DFT results

Formula & Theory & Remark & Result \\
\hline
Al(CH₃)ClI adsorbate on D0₂₃-type ZrAl₃(110), Al termination & rev-vdW-DF2 & some starts fell apart, so it may be short-lived & zero-point energy change on adsorption 0 eV; net Bader charge on the adsorbate -1.04 e; work function change on adsorption (one adsorbate per 1.47 nm²) 0.32 eV; highest harmonic wavenumber of the adsorbate 3008 cm-1 \\
AlH2Cp adsorbed on Al/Ru-terminated RuAl(110) & rev-vdW-DF2 & an adsorbate's ring lies on the surface, and has nearly left its metal & zero-point energy change on adsorption -0.04 eV; net Bader charge on the adsorbate -0.03 e; work function change on adsorption (one adsorbate per 1.01 nm²) -0.82 eV; highest harmonic wavenumber of the adsorbate 3080 cm-1 \\
cyclo-CH(CH₃)CH₂CH₂CH₂CH₂ adsorption structure on Ir(100) & rev-vdW-DF2 & - & zero-point energy change on adsorption -0.1 eV; net Bader charge on the adsorbate 0.10 e; work function change on adsorption (one adsorbate per 1.19 nm²) -0.79 eV; highest harmonic wavenumber of the adsorbate 2999 cm-1 \\